Computed values

When Br1 Cl5 Pt1 Tl2 (#107) is calculated with r²SCAN+rVV10, the calculated bandgap is 1.54 eV.

We ran r2SCAN on arsenic on the sulfur site (site 1 of 2) in Pb1 S1 Se1 Sn1 (#8) (1/9 substitution) and found that its mean dopant–neighbour distance over the 6 closest atoms is 2.938 Å.

When palladium on the germanium site in α-quartz GeO2 (#152) (1/9 substitution) is calculated with WC, the total spin magnetic moment of the cell is 2 μB and the largest local magnetic moment (spin contribution) is 0.813 μB.

We ran HSEsol+SOC on the (11-20) surface of CdHg2Zn2S5 (R3m) (6.0 Å film) (remark: doubtful: it includes the strain energy of another functional's geometry) and found that its surface energy is 0.38 J m⁻².

We ran r2SCAN on a neutral missing barium atom (3-fold site) in Au4 Ba8 Rh1 (#166) (26-atom supercell, referenced to the pure elements) and found that its energy of formation is 1.48 eV.

When the Ga3 Mg2 Pd1(10-10) surface (#194) (9.0 Å thick) is calculated with r2SCAN, the work function Φ is 3.87 eV.

When Mo3 Nb2 (#166) is calculated with r2SCAN, the length of lattice vector a is 4.525 Å, the lattice parameter c is 13.96 Å, the density is 9.533 g cm⁻³, the average nearest-neighbor distance ⟨dNN⟩ is 2.747 Å and the minimum interatomic distance is 2.737 Å.

When Hf1 Mg1 O6 Y2 (#146) is calculated with PBEsol, the calculated widest gap in the density of states around EF is 4.721 eV and the calculated HOMO-LUMO gap is 4.721 eV.